First-principles data

| formula | symmetry | theory | volume [Å³/atom] |
|---|---|---|---|
| 12R-CrBaO$_3$ | R-3m, no. 166 | DFT (r2SCAN) | 12.7 |
| Ag$_3$K$_3$F$_{13}$ | P-1, no. 2 | DFT (r2SCAN) | 16.4 |